First-principles data

crystal & symmetry & system & theory & remark & result \\
\hline
L12 VPt3 (311) surface & - & film thickness 3.5 Å & r2SCAN meta-GGA & doubtful & work function φ 4.93 eV \\
monoclinic PtAg3 (010) surface & No. 12 & film thickness 7.1 Å & DFT-LDA & - & calculated electronic band gap 0.00 eV \\
monoclinic Y3Ag2Si4 (010) surface & No. 12 & film thickness 8.4 Å & r2SCAN meta-GGA & - & near-Fermi-level density of states (DOS, window half-width ≈ 0.2 eV) 0.307 states/eV per atom \\
orthorhombic In3Ga3Al2N8 & No. 21 & mercury substituting for aluminum (Hg_Al), 1 of 4 replaced & r2SCAN meta-GGA & - & a-axis length 9.441 Å; unit-cell edge length b 9.364 Å; c 4.685 Å; mean dopant–neighbour distance over the 4 closest atoms 2.264 Å; lattice volume change on a per-atom basis 2.966 % \\